1. gallium mononitride, substitutional beryllium impurity at the gallium site, charge -1, C3v symmetry: DFT-r2SCAN average distance between the defect Be atom and 4 neighboring N atoms 1.826 angstrom, total spin moment m<sub>spin</sub> 0 μ_B